Calculations on the reaction Mo(PhEt)2* → Mo(cyclo[C(CHCH3)CHCHCHCHCH])(PhEt)* + H* on Mo(110) precovered with 9.1 O per nm² (1.75 nm² cell, PhEt: ethylbenzene) with harmonic transition-state theory on r²SCAN+rVV10//rev-vdW-DF2 (remark: the same calculation in rev-vdW-DF2 missed its lab check on clean surfaces' barriers; any barrier to entering the layer is left out) yield a log10 of the reactive sticking probability at 300 °C, assuming no blocking by the layer of 0.0. Calculations on Si-C bond breaking by NH$_2$O⁻ in the water-solvated SiF$_3$-CH$_3$ cluster model of a low-permittivity organosilicate (3 added explicit waters, c(etchant) = 1 mol/L, along the associative path) with ωB97M-V/SMD//B3LYP-D4 (remark: this method missed its lab check) yield a product complex (PC) electronic energy relative to infinitely separated reactants of -205.2 kJ mol⁻¹. Calculations on (Y, Al) co-substituted perovskite SrTiO$_3$ (6 Y on Sr sites and 6 Al on Ti sites per 8 formula units) (one special quasirandom structure relaxed to zero stress, space group Pm, pseudocubic a ≤ b ≤ c) with r²SCAN+rVV10 (remark: this method missed its lab check; omits the quantum motion that keeps real SrTiO3 non-polar) yield an a-axis soft-mode frequency of 198 cm-1, a frequency of the soft mode polarized along b of 213 cm-1, a soft-mode wavenumber along c of 213 cm-1, a fractional soft-mode contribution to ε$_{ion}$ along a of 0.31, a relative weight of the soft mode in the phonon part of the permittivity (E ∥ b) of 0.13 and a soft-mode dielectric strength normalised to the sum over all polar phonons (E ∥ c) of 0.11. Calculations on the gas-phase dissociative ionization e⁻ + Nb(NEt2) → Nb + NEt2⁺ (rearranged) + 2 e⁻ with B2GP-PLYP-D3(BJ)//ωB97X-D3(BJ) (remark: not checked against measurements) yield a thermochemical threshold at 0 K of 8.62 eV. With hybrid DFT (HSE06), we obtain for extra H atom at an interstitial site near the amorphous Al$_2$O$_3$/amorphous InGaZn$_4$O$_7$ interface (d = 1.5 Å from interface 2 into a-Al$_2$O$_3$, bonding: 1 O (q = +1), 2 Al (q = -1)) (remark: one site in one model; its depth differs with its charge) a net magnetic moment (spin only) in charge state +1 of 0.00 μB, a shortest bond distance from the H atom, to a neighbouring O, charge state +1 of 0.964 angstrom and an IAO charge of the H atom, charge state +1 of 0.40 e. With scalar-relativistic CCSD(T), we obtain for a two-atom system of uncharged Na and Pb in free space (lowest-energy electronic solution found, vs. two non-interacting atoms) (remark: not checked against measurements) an interaction energy at a separation of 0.35 Å of 3747.7 eV, an interaction energy at a separation of 0.4 Å of 2631.2 eV, an interaction energy at a separation of 0.45 Å of 1890.3 eV, an interaction energy at a separation of 0.5 Å of 1379.5 eV, an interaction energy at a separation of 0.6 Å of 771.1 eV and an interaction energy at a separation of 0.7 Å of 460.0 eV. Calculations on RuAl deposition by thermal ALD with successive exposures of aluminum-terminated RuAl(100) to Ru(C5H7O2)3, AlCl3 and H2 (doses: 10 Pa for 2 s then 100 Pa for 10 s then 100 Pa for 10 s, with 5 s purges, acac: acetylacetonate) with a mean-field microkinetic model on RPBE//rev-vdW-DF2 (worse than guessing on published processes) (remark: this model missed its lab check; the model has no sink for the precursor's carbon, so any that stays limits growth; saturation is unsure, as dense layers rebuild the surface; no growth of RuAl; that may be false, as this functional puts deposition too far uphill; not yet steady) yield a net Al growth per cycle at 400 °C of -0.045 atoms/nm² and a net Ru growth per cycle at 400 °C of 0.00 atoms/nm². Calculations on the aqueous cleavage of the Ti-N bond of Ti(OOH)(OH)2-NHTi(OH)3 (a cluster model of titanium nitride in peroxide) by OH⁻ (microsolvated by 3 additional H2O, c(etchant) = 1 mol/L, bond hydrolysis) with ωB97M-V/SMD//B3LYP-D4 (remark: this method missed its lab check; includes the metal's uptake of water; the metal may hold too few waters; forms with a further bridge, which can be much lower, were left out) yield an electronic energy of the entrance-channel complex relative to the separated-reactant asymptote of -130.8 kJ mol⁻¹, a relative electronic energy of the Ti–N cleavage transition state (separated reactants as zero) of -113.9 kJ mol⁻¹ and a product complex (PC) electronic energy relative to infinitely separated reactants of -220.4 kJ mol⁻¹.